DFT results

| crystal | symmetry | functional | refractive index n (λ → ∞) | high-frequency dielectric constant ε_∞ | refractive index at 589 nm | long-wavelength Δn | Δn(589 nm) | photon energy at which the direct absorption coefficient reaches 1 μm⁻¹ [eV] |
|---|---|---|---|---|---|---|---|---|
| Ca₃InP₃ | Pnma, No. 62 | r2SCAN shifted to the HSE06 gap | 2.87 | 8.23 | 3.34 | 0.049 | 0.132 | 2.09 |